SiI2N(CH3)2(ads) → SiIN(CH3)2(ads) + I(ads) on Si-terminated tetragonal WSi2(112) by RPBE//rev-vdW-DF2 (remark: not checked against measurements) → reaction energy for separately adsorbed reactants and products -0.50 eV
reaction SiBr3I* → SiBr3* + I* on Si-terminated ZrSi2(021) (axes c < a < b) by rev-vdW-DF2 (remark: not checked against measurements) → reaction energy for separately adsorbed reactants and products -1.79 eV
CH2C(C)O* → CH2CO* + C* on Ru(10-15) by RPBE//rev-vdW-DF2 (remark: not checked against measurements) → reaction energy for separately adsorbed reactants and products 0.72 eV
reaction MoCp2* + H* → Mo(Cp)* + CpH* on Si-terminated Mo3Si(110) by optB88-vdW//rev-vdW-DF2 (remark: this method puts whole depositions too far uphill) → reaction energy for separately adsorbed reactants and products -1.52 eV
decomposition of chemisorbed or physisorbed IrH(PF3)3 to surface-bound Ir(PF3)3 and H on Al/Ir-terminated IrAl(110) by r2SCAN+rVV10//rev-vdW-DF2 (remark: this method puts whole depositions too far uphill) → reaction energy for separately adsorbed reactants and products -0.16 eV
amorphous SiO2 with 4.1 OH/nm², reaction O-H* + O-Zr(NMe2)3* → (O)2Zr(NMe2)2* + HNMe2 (later ligand exchange; following O-H* + Zr(NMe2)4 → O-Zr(NMe2)3* + HNMe2; the grafted Zr is bonded to one O of the surface), A = 1.45 nm² per surface cell by HSE06-D3(BJ)//r2SCAN+rVV10 (remark: not checked against measurements; may be largely strain; one patch of a glass that a learned potential made; other bonds change too) → reaction energy to the separated products -0.88 eV, reaction energy to the adsorbed products, before desorption -1.66 eV, energy needed to release the adsorbed product into the gas phase 0.78 eV
the reaction Ta(N(CH3)2)* + H* → Ta* + HN(CH3)2* on N-terminated ε-TaN(10-11) by rev-vdW-DF2 (remark: this method puts whole depositions too far uphill) → reaction energy for separately adsorbed reactants and products 1.26 eV
Al(CH3)ClF* → AlClF* + CH3* reaction on aluminum-terminated γ-TiAl(110) by RPBE//rev-vdW-DF2 (remark: this method puts whole depositions too far uphill) → reaction energy for separately adsorbed reactants and products 0.32 eV
the reaction CH2CC* → CHCC* + H* on Si-terminated PtSi(011) (axes b < a < c) by r2SCAN+rVV10//rev-vdW-DF2 (remark: not checked against measurements) → reaction energy for separately adsorbed reactants and products 0.73 eV
H-terminated 4H-SiC(0001) (one H per surface Si atom), etch step (*C)2SiF2 + HF(g) → (*C)SiF3 + *CH (HF breaking the Si-C back bond; once the site has reacted with 1 HF), simulation cell of 0.98 nm² by r2SCAN+rVV10 (remark: not checked against measurements; on the hexagonally stacked one of this polytype's two terraces; other bonds change too) → energy change on forming the product from the separated reactants -0.97 eV
the reaction HCHO* → HCO* + H* on Ni/Si-terminated NiSi(111) by rev-vdW-DF2 (remark: not checked against measurements) → reaction energy for separately adsorbed reactants and products -0.08 eV
conversion of SiN* to N* + Si* on a δ-Ni2Si(100) slab terminated by its Ni layer (bulk axes b < a < c) by r2SCAN+rVV10//rev-vdW-DF2 (remark: not checked against measurements; the surface itself rearranges) → reaction energy for separately adsorbed reactants and products 0.45 eV
reaction AlH(iPr-amd)* → AlH* + iPr-amd* on Al/Co-terminated CoAl(110), iPr-amd: N,N'-diisopropylacetamidinate by optB88-vdW//rev-vdW-DF2 (remark: this method puts whole depositions too far uphill) → reaction energy for separately adsorbed reactants and products 1.18 eV
reaction Al(iPr-amd)I2* → Al(iPr-amd)I* + I* on Al-terminated θ-CuAl2(001), iPr-amd: N,N'-diisopropylacetamidinate by rev-vdW-DF2 (remark: this method puts whole depositions too far uphill) → reaction energy for separately adsorbed reactants and products -0.33 eV
reaction Al(CH3)2(Cp)* → Al(CH3)2* + (Cp)* on Al/Rh-terminated RhAl(110) by optB88-vdW//rev-vdW-DF2 (remark: this method puts whole depositions too far uphill) → reaction energy for separately adsorbed reactants and products 0.06 eV
reaction C6H6* → cyclo[CCHCHCHCHCH]* + H* on Ru/Si-terminated CsCl-type RuSi(110) by optB88-vdW//rev-vdW-DF2 (remark: not checked against measurements) → reaction energy for separately adsorbed reactants and products 0.34 eV